Calculated properties

| Formula | Space group | System | experiment | Theory | Remark | Result |
|---|---|---|---|---|---|---|
| Si2CO6 | C2 | - | - | PBE0@PBE | - | calculated bandgap energy 9.22 eV |
| Bi1 O3 Ti1 | Pm-3m | under 2 GPa | - | r2SCAN meta-GGA | - | atomic volume 12.1 Å³ per atom |
| TiNbGe2Si2 | C2 | - | - | DFT (PBE) | - | ⟨dNN⟩ (Nb site, 10-fold coordination) 2.761 Å |
| O6 Sr2 Ti1 Zr1 | P4/mmm | - | - | LAK | - | calculated direct band gap 2.720 eV |
| Nb1 S1 Se1 Ta1 Te2 | P3m1 | under 2 GPa | - | DFT-LDA | - | mean density of states in a window of roughly ±0.4 eV centred on EF 0.756 states/eV per atom |
| Cs2AgSbI6 | Fm-3m | - | - | PBE0@PBE | - | calculated bandgap energy 1.60 eV |
| chalcopyrite AgAlSe2 | - | -1.5% biaxial strain parallel to (100) | - | DFT (PBE) | - | lowest zone-centre optic mode frequency (negative when imaginary) 23.84 cm-1 |
| Nb1 O6 Ta1 V1 | C2/m | - | - | DFT (PBEsol) | - | ⟨dNN⟩ (V site, 6-fold coordination) 2.006 Å |
| VAl | P-6m2 | - | - | revPBE | - | mean density of states in a window of roughly ±0.2 eV centred on EF 0.713 states/eV per atom; average Fermi velocity 3.470 10⁵ m/s |
| C2 Sc1 Tl1 Zn1 | P-4m2 | - | - | revPBE | doubtful | mean density of states in a window of roughly ±0.2 eV centred on EF 0.222 states/eV per atom |
| Co1 Pt1 W2 | Pmm2 | - | - | WC | doubtful: it includes the strain energy of another functional's geometry | E_f -0.09 eV/atom |
| Ag2 In3 | C2/m | under 0.5 GPa | - | DFT (PBEsol) | - | atomic volume 20.9 Å³ per atom |
| 6H-SiC | P63mc | +5.4% shear strain between [11-20] and [0001] | - | EDIP (force field) | - | strain energy 13.18 meV per atom; shear stress 7.370 GPa |
| Al1 In1 O3 | R-3c | - | - | mBJ | - | calculated direct band gap 3.647 eV |
| CdO | Fm-3m | at 16 GPa | CdO (Fm-3m) at ambient pressure: density 8.15 g/cm³ (293 K, crystalline); CdO (NaCl type, Fm-3m) at ambient pressure: a = 4.695 Å (slightly oxygen-deficient, about CdO0.995) | r2SCAN meta-GGA | - | unit cell dimension a 4.589 Å; crystallographic density Dx 8.826 g/cm3; mean distance to the closest neighbouring atom 2.294 Å; shortest Cd–neighbor distance in the first coordination shell 2.294 Å; longest center-to-vertex distance in the Cd coordination polyhedron 2.294 Å; (V − V0)/V0 -8.360 % |
| cubic perovskite CsMgF3 | - | - | - | WC | - | direction-averaged hole mass mh (harmonic mean) 1.256 m₀ |